Computed values

## BiSrK, (10-10) thin film, ~10 Å thick, outermost Bi replaced by As
optPBE-vdW results
work function: 3.47 eV

## Co13Ni3 (Amm2), neutral Ni vacancy (next to 9 Co and 3 Ni), 32-atom cell, Ni-rich
r2SCAN+rVV10 results
remark: doubtful: it includes the strain energy of another functional's geometry
defect formation energy: 2.04 eV

## Y2ZnAl (P4/mmm), (110) surface, 7.5 Å film
r2SCAN+SOC results
calculated band gap: 0.00 eV

## Na2Li2IrO4 (C2/m), (001) surface, 6.0 Å film
HISS results
largest spin moment on one atom: 0.635 μB

## FeIn7Se8 (#156), two solute atoms near each other
PBEsol+DMFT results
largest lasting moment of a d shell in the paramagnet: 3.801 μB
largest instantaneous moment of a d shell: 3.840 μB

## ScSi2TaO8 (#82), neutral vacancy on the O sublattice (site 1 of 2), 48 atoms/cell
HSE06 hybrid DFT results
largest shift of a host atom: 0.183 Å

## NpOS (P4/nmm), (100) surface, 9.4 Å film
r2SCAN meta-GGA results
ionization energy: 5.01 eV

## La2RuIr3 (P63/mmc), (10-10) surface, 4.7 Å film
PET-OMat-S (machine-learned potential) results
surface energy: 1.31 J/m2

## AlCaSiH (#156)
TASK results
calculated smallest direct gap: 1.823 eV

## Ni4Pt7 (#2), (100)-oriented surface, 4.5 Å thick layer
DFT (PBEsol) results
net moment: 0.33 μB/atom

## A15 AlMo3 (#223), Ti-for-Mo substitution, site fraction 1/24
DFT (PBEsol) results
substitution energy: -0.35 eV

## LaO (#217)
MACE-MPA-0 (machine-learned potential) results
volume: 26.4 Å³/atom